formula & symmetry & system & functional & result \\
\hline
monoclinic CsGe2SiP3 & C2/m & - & r2SCAN+rVV10 & K_0 28 GPa \\
LiAsTeO6 & P-31c & (0001) surface & r2SCAN & ionization potential 7.89 eV \\